- orthorhombic MoO3 (Cmcm, no. 63), -2.4% [001] uniaxial strain: rev-vdW-DF2 longest distance from Mo to its first shell of neighbours 1.679 Å, mean transverse strain 1.386 %